[r2SCAN meta-GGA] IrPdB (Fdd2), (010) surface, ending in B over IrPd: displacement of surface boron atoms away from the middle of the slab = -0.61 angstrom
[r2SCAN meta-GGA] In2Nb3F9 (C2/m), (001) surface, ending in 2 In over 5 F: displacement of surface indium atoms away from the middle of the slab = -0.22 angstrom
[r²SCAN+rVV10] Ba2GeTe2Se2 (10-1) (P2_1/m, monoclinic), Ba termination above Te: displacement of surface barium atoms away from the middle of the slab = -0.28 angstrom
[r2SCAN meta-GGA] matlockite-type NdOCl (103), Cl termination above NdO: displacement of surface chlorine atoms away from the middle of the slab = 0.21 angstrom
[r2SCAN meta-GGA] WMo2 (111) (Fmmm, orthorhombic), Mo termination above W: displacement of surface molybdenum atoms away from the middle of the slab = -0.20 angstrom
[r2SCAN meta-GGA] TiTe (P63/mmc), (10-11) surface, ending in half a plane of Ti over Te: displacement of surface titanium atoms away from the middle of the slab = -0.93 angstrom
[r2SCAN meta-GGA] ScGaO3 (110) (C2/c, monoclinic), O termination above Sc: displacement of surface oxygen atoms away from the middle of the slab = 0.00 angstrom
[r2SCAN meta-GGA] CsUO2(SeO3)Cl (P21/c), (010) surface, ending in Cl over O, O, USe, 2 O and O: displacement of surface chlorine atoms away from the middle of the slab = -0.08 angstrom
[r2SCAN meta-GGA] CsSrF3 (100) (Pm-3m, cubic), half a plane of CsF termination above SrF2: displacement of surface cesium atoms away from the middle of the slab = -0.21 angstrom, displacement of surface fluorine atoms away from the middle of the slab = -0.07 angstrom
[r2SCAN meta-GGA] In3GaO6 (111) (Ia-3, cubic), 3 O termination above 3 O and 6 O: displacement of surface oxygen atoms away from the middle of the slab = 0.00 angstrom
[r2SCAN meta-GGA] orthorhombic PrGaO3 (100), 2 O termination above Pr: displacement of surface oxygen atoms away from the middle of the slab = -0.22 angstrom
[r2SCAN meta-GGA] SmPt4In (110) (F-43m, cubic), half a plane of Pt termination above SmPt2In: displacement of surface platinum atoms away from the middle of the slab = -0.15 angstrom